Computed values

We ran DFT-r2SCAN on OPb3Sn in Pm-3m and found that its K_0 is 59 GPa.

When NiPd in P-6m2 is calculated with PET-OMat-S (machine-learned potential), the K_0 is 179 GPa.

We ran PET-MAD-S 1.6 (machine-learned potential) on B4CdSi in Pmmm and found that its K_0 is 147 GPa.

We ran SevenNet-0 (machine-learned potential) on BaSrZr2O6 in Pmm2 and found that its K_0 is 144 GPa.

When PbSi5 in C2/m is calculated with PET-OMat-S (machine-learned potential), the K_0 is 68 GPa.

When TiVW2 in P2/m is calculated with PET-OMat-S (machine-learned potential), the K_0 is 207 GPa.

We ran PET-OMAD-S (machine-learned potential) on Cs2I6PbSn in P4/m and found that its K_0 is 16 GPa.

We ran PET-OMat-S (machine-learned potential) on As2In4NP in P1 (ordering with P1 symmetry, 58% of pairs unlike) and found that its K_0 is 59 GPa.

When La2Y3LuO9 in Cm is calculated with SevenNet-0 (machine-learned potential), the K_0 is 124 GPa.

We ran MACE-MPA-0 (machine-learned potential) on Al2O6ScY in P-3m1 and found that its K_0 is 174 GPa.

We ran PET-MAD-S 1.6 (machine-learned potential) on AgLuNb4O12 in P-1 and found that its K_0 is 58 GPa.

We ran rVV10 on SSe2TeTi2 in P3m1 and found that its K_0 is 37 GPa.

We ran PET-OMAD-S (machine-learned potential) on BiCd3P in Cmme and found that its K_0 is 46 GPa.

When half-Heusler PtSnTh is calculated with AM05, the K_0 is 120 GPa.

When AsBrZn2 in R3m is calculated with PET-OMat-S (machine-learned potential) (remark: doubtful: it relaxed to a cell whose proportions differ from the given one's by over 8%), the K_0 is 28 GPa.

We ran DFT-PBE on InLi2 in Cmcm and found that its K_0 is 29 GPa.